DFT results

We ran MACE-MPA-0 (machine-learned potential) on a (101)-oriented surface of MgTaN₂ in I4₁/amd, no. 141 (11.5-Å-thick slab) and found that its surface energy γ is 1.99 J/m2. When a (110)-oriented surface of ordered MgSe₀.₅Te₀.₅ in I4̄2d, no. 122 (13.1-Å-thick slab) is calculated with DFT (PBEsol), the ionization potential (IP) is 6.01 eV. We ran DFT (PBEsol) on Mn replacing Co (Mn_Co) in Co₂Pt₃ in I4/mmm, no. 139 (1 in every 10 substituted) and found that its average DOS within approximately ±0.4 eV of the Fermi level is 1.096 states/eV per atom, its spin polarization near the Fermi level is -37.41 %, its cell spin magnetic moment is 25.88 Bohr magnetons and its largest on-site spin moment is 3.360 Bohr magnetons. When a (010)-oriented surface of Hf₃Pd₂NiGaAl₂ in Amm2, no. 38 (18.2-Å-thick slab) is calculated with DFT (PBEsol), the average DOS within approximately ±0.2 eV of the Fermi level is 0.512 states/eV per atom. When Ba₄Ga in I4/m, no. 87 is calculated with PET-MAD-S 1.6 (machine-learned potential), the single-crystal elastic constant C44 is 9.53 GPa, the ν (Hill average) is 0.203, the polycrystalline longitudinal sound velocity is 2.466 km/s, the aggregate shear-wave velocity VS is 1.505 km/s and the ΘD (elastic) is 134.4 K. We ran HSE06+D3(BJ) on V₂Se₃ in C2/m, no. 12 and found that its average DOS within approximately ±0.4 eV of the Fermi level is 0.229 states/eV per atom. We ran HSE06+D3(BJ) on ordered MoS₁.₂Se₀.₈ in Cm, no. 8 and found that its theoretical minimum direct band gap is 2.025 eV and its harmonic mean of the directional hole effective masses is 0.747 m_e. We ran r2SCAN meta-GGA on Pb replacing Ti (Pb_Ti) in Cu3Au-type TiPt₃ (1 in every 8 substituted) and found that its energy of substitution is 3.16 eV. When the (100) surface of Ca2CuO3 in Immm (9.7 Å film) is calculated with r2SCAN meta-GGA, the surface energy γ is 1.58 J/m2. We ran r2SCAN+SOC on a (112̄0)-oriented surface of ZnInAsSe in R3m, no. 160 (12.5-Å-thick slab) (remark: doubtful: it includes the strain energy of another functional's geometry) and found that its surface energy γ is 0.45 J/m2. When Fe substituting for Be in BeO in P42/mnm (1 in 16) is calculated with HSE06 hybrid DFT (remark: doubtful: it includes the strain energy of another functional's geometry), the energy of substitution is 4.07 eV. We ran DFT (PBEsol) on Ga replacing Sn (Ga_Sn) in SnGe₅SeTe₅ in P1, no. 1 (1 in every 4 substituted) (remark: doubtful) and found that its energy of substitution is 0.23 eV. When MgZn3Se3Te in P3m1 is calculated with PET-OMAD-S (machine-learned potential), the G_VRH is 21.18 GPa, the Hill Young's modulus EH is 56.18 GPa, the single-crystal elastic constant C11 is 84.39 GPa, the single-crystal elastic constant C12 is 42.17 GPa, the single-crystal elastic constant C13 is 33.23 GPa and the single-crystal elastic constant C33 is 98.98 GPa. We ran HLE16 on the (010) surface of Na2HOBr in P21/m (7.4 Å film) and found that its EA is 1.71 eV. When Zn replacing Ga (Zn_Ga) in Be₂CuGaTe₄ in I4̄2m, no. 121 (1 in every 4 substituted) is calculated with r2SCAN meta-GGA, the theoretical maximum gap around the Fermi energy is 1.093 eV and the theoretical HOMO-LUMO gap is 0.000 eV. We ran r2SCAN+D3(BJ) on Cd₄Hg₃ZnS₈ in Pm, no. 6 and found that its theoretical maximum gap around the Fermi energy is 0.859 eV and its theoretical HOMO-LUMO gap is 0.859 eV.